Crystal  Case  Theory  Remark  Ir 4f7/2 core-level binding energy relative to EF (calibrated against one experimental peak) [eV]  Ir 4f7/2 binding energy shift relative to the substrate peak [eV]
uncovered (111) face of iridium  surface Ir atom (bonded to H and 9 Ir, and to N of the adsorbate; 0.1 Å above the adsorbate-free surface's top heavy atom) beside the adsorbed product of the step NMe2* → MeN=CH2* + H* (earlier: NMe2 is adsorbed alone), coverage 0.98 per nm²  PBEsol ΔSCF on r2SCAN+rVV10 geometries  its lab check passed, but had no case like this; the product may have lower forms  60.68  -0.13